Computed values

the gas-phase dissociative electron attachment e⁻ + Al(CF3)Cl → AlCl⁻ + CF3 was studied in CCSD(T)//ωB97X-D3(BJ) (remark: not checked against measurements), where its thermodynamic threshold energy at 0 K equals 1.11 eV.